formula	space group	functional	result
Fe5GaP	P4/mmm	r2SCAN	Fe 3d projected DOS at the Fermi level (states/eV per Fe atom) 0.56; Ga 4s projected DOS at the Fermi level (states/eV per Ga atom) 0.028; Ga 4p projected DOS at the Fermi level (states/eV per Ga atom) 0.29; P 3p projected DOS at the Fermi level (states/eV per P atom) 0.10
La6C3F2	C2/m	r2SCAN	La 5d projected DOS at the Fermi level (states/eV per La atom) 0.66; La 4f projected DOS at the Fermi level (states/eV per La atom) 0.060; C 2p projected DOS at the Fermi level (states/eV per C atom) 0.066; F 2p projected DOS at the Fermi level (states/eV per F atom) 0.022
Ni₂Cu₁₃	P-1, no. 2	r2SCAN	Ni 3d projected DOS at the Fermi level (states/eV per Ni atom) 0.85; Cu 3d projected DOS at the Fermi level (states/eV per Cu atom) 0.11
Ca₄PdCu₃	Pmm2, no. 25	r2SCAN	Ca 3d projected DOS at the Fermi level (states/eV per Ca atom) 0.34; Pd 4d projected DOS at the Fermi level (states/eV per Pd atom) 0.088; Cu 3d projected DOS at the Fermi level (states/eV per Cu atom) 0.049